Simulation summary

[WC] WGeSi (No. 63), (100)-oriented surface, 9.2 Å slab (remark: doubtful): average DOS within approximately ±0.2 eV of the Fermi level = 0.502 states/eV per atom
[DFT (PBEsol)] TaSi2 (tantalum disilicide), slab model of the (0001) surface, t ≈ 9 Å, outermost Ta atoms replaced with Nb: average DOS within approximately ±0.2 eV of the Fermi level = 0.727 states/eV per atom
[DFT (PBEsol)] HfSi (hafnium monosilicide) (No. 194) (remark: doubtful): average DOS within approximately ±0.2 eV of the Fermi level = 0.293 states/eV per atom, mean Fermi speed = 4.895 10⁵ m/s
[DFT (r2SCAN)] Mg3Sn (P63/mmc), (0001) surface, 10.3 Å film: average DOS within approximately ±0.2 eV of the Fermi level = 0.365 states/eV per atom
[PW91] Au3Cd2 (No. 12), (001)-oriented surface, 14.2 Å slab (remark: doubtful: the k-mesh, or the interpolation on it, may be too coarse): average DOS within approximately ±0.2 eV of the Fermi level = 0.265 states/eV per atom
[DFT (PBE)] fcc copper, (311)-oriented surface, 9.7 Å slab: average DOS within approximately ±0.2 eV of the Fermi level = 0.320 states/eV per atom
[WC] fluorite-type nickel disilicide, (111)-oriented surface, 9.4 Å slab: average DOS within approximately ±0.2 eV of the Fermi level = 0.362 states/eV per atom
[DFT (r2SCAN)] TiTaGe2Si2 (C2), (100) surface, 6.4 Å film: average DOS within approximately ±0.2 eV of the Fermi level = 0.490 states/eV per atom